- Si40C44H60 model of a-SiC:H at 42 at% H, reaction Si-C + NH3 → Si-NH2 + H-C of one molecule with one Si-C bond, one representative site: d(Si–C) = 1.91 Å, attacked Si neighbors 4 C, leaving C neighbors 1 H + 3 Si, ∠Si–C–X = 107°, 111°, 115° from this bond: transition-state theory on r²SCAN+rVV10 (remark: not checked against measurements; the glass is a bond-switching model; no tunnelling or back reaction) common logarithm of the preexponential factor A in s⁻¹ (T = 25 °C, zero-point contribution included) 15.3, base-10 logarithm of the unimolecular rate constant in s⁻¹ for reaction of the pre-reactive complex at 400 °C -0.6, base-10 logarithm of the per-bond reaction rate in s⁻¹ under equilibrium with the gas phase (p = 1 bar, T = 400 °C) -24.1, common logarithm of the preexponential factor A in s⁻¹ (T = 400 °C, zero-point contribution included) 14.0, base-10 logarithm of the unimolecular rate constant in s⁻¹ for reaction of the pre-reactive complex at 900 °C 5.2, base-10 logarithm of the per-bond reaction rate in s⁻¹ under equilibrium with the gas phase (p = 1 bar, T = 900 °C) -11.7
- gas-phase formation of IrH(acac)(OH)(CO) from Ir(acac)(CO) and H2O via oxidative addition, acac: acetylacetonate: r²SCAN-D4//ωB97X-D3(BJ) (remark: the same calculation in ωB97M-V missed its lab check on activation energies) activation enthalpy at 298 K relative to the separated reactants on the singlet surface -70.2 kJ mol⁻¹
- amorphous In-Ga-Zn oxide (In:Ga:Zn = 3:1:2), O atom (neighbours Ga at 1.81 Å (which has 4 O), Zn at 1.90 Å (5 O), In at 2.23 Å (6 O); 3.4 Å from the defect) at an O vacancy (charge 0; the missing O was bonded to 2 In and 1 Ga; nearest metals In at 1.7 Å, In at 2.3 Å, Ga at 2.4 Å, Ga at 3.1 Å and Zn at 3.5 Å), 1 eV broadening, energy scale calibrated to ZnO's measured peak: r²SCAN with half a core hole (remark: not checked against measurements; a learned potential made the glass; it may ionize in a larger cell) σ_peak (O K-edge absorption, 1st of 3 peaks) 0.84 Mb, maximum cross-section σ_max of O K-edge absorption peak 2 of 3 1.05 Mb, O K-edge XAS peak height (absolute cross section, 3rd of 3 peaks) 0.53 Mb
- surface reaction RuO4_ads → RuO3_ads + O_ads on single-crystal Ru(10-11): r²SCAN+rVV10//rev-vdW-DF2 (remark: this method puts whole depositions too far uphill) reaction energy relative to isolated adsorbed species, without coadsorbate interactions -0.62 eV
- gaseous Ge(CF3), name: (trifluoromethyl)germanium: ωB97M-V//ωB97X-D3(BJ) change in cation energy upon geometry optimization from the neutral structure (cation rearranges) -1.01 eV, anion energy change on optimisation from the neutral molecule's geometry -0.13 eV
- Si2 Ti1 in Cmcm: RPBE on rescaled r²SCAN geometries formation enthalpy -0.52 eV per atom [observed: Si2 Ti1 (Fddd): formation enthalpy -42.9 kcal/mol (298 K)]
- gas-phase silyl group transfer between WO2Cl2 and Si2H6 producing WO2(SiH3)Cl and SiH3Cl: ωB97X-D3(BJ) transition-state entropy at 298 K and 1 bar (relative to the separated reactants, singlet path) -164.6 J/(mol K), zero-point contribution to the transition-state enthalpy (relative to the separated reactants, singlet path) 7.4 kJ/mol
- N1 Zr1 in Fm-3m, migration of the sodium interstitial: RPBE on r²SCAN geometries (remark: not checked against measurements) 3D migration barrier 1.13 eV, E_sol of Na at the highest saddle point (μ_Na = E_bulk) 9.90 eV
- α-Al2O3 in R-3c, Br(O) center, total magnetization (μB): 0 for q = +5, 1 for q = +4: DD-r²SCAN (remark: it has rearranged away from the named sites; one charge is never the lowest (negative U); an unsure charge correction; such values missed their lab check) vertical emission energy for radiative electron capture at charge state +5 5.73 eV, optical ionization energy (vertical) for hole detrapping from charge +5 4.42 eV
- C1 Si1 in F-43m, (111) nanotwin three interplanar spacings thick, both boundaries taken together: HSE06 on r²SCAN geometries (remark: not checked against measurements) fault energy per unit area -12.4 mJ/m²
- aqueous cleavage of the Si-N bond of Si(NH2)2-NH in the ring Si(NH2)2NH(SiH2NH) (a cluster model of silicon nitride) by water, pure water, 3 explicit water molecules added, via the associative pathway: PBE0-D3(BJ)/SMD//B3LYP-D4 (remark: this method missed its lab check) complexation free energy at 25 °C (reactant complex minus separated reactants) 8.8 kJ mol⁻¹, free energy of TS1 (Si–O formation with H transfer) relative to the isolated reactants at 25 °C 66.5 kJ mol⁻¹, Gibbs free energy of the first intermediate (adduct) relative to the separated reactants at 25 °C -25.3 kJ mol⁻¹, free energy of the hydrogen-transfer transition state TS2 with respect to the isolated reactants at 25 °C -18.5 kJ mol⁻¹, G_rel of intermediate 2 (adduct, 25 °C, reference: reactants at infinite separation) -23.0 kJ mol⁻¹, Gibbs free energy of the product complex relative to the separated reactants at 25 °C -99.0 kJ mol⁻¹
- atomic F on the Si-terminated MoSi2(112) surface (tetragonal phase): rev-vdW-DF2 change in zero-point vibrational energy (ZPVE) upon adsorption 0.05 eV, net Bader charge of the adsorbate -0.87 e, ΔΦ_ads at an area of 1.24 nm² per adsorbate 0.25 eV, highest unscaled harmonic adsorbate frequency ω_max 609 cm^-1